PBE0-D3(BJ)//ωB97X-D3(BJ) gives the gas-phase dissociation HfBr(NMe2)2 → Hf(NMe2)2 + Br (remark: not checked against measurements) a 0 K bond dissociation energy of 4.66 eV.

r2SCAN-D4//ωB97X-D3(BJ) gives the loss of NiPr₂ from AlH(NiPr₂) to give AlH in the gas phase (remark: not checked against measurements) a 0 K bond dissociation energy of 2.55 eV.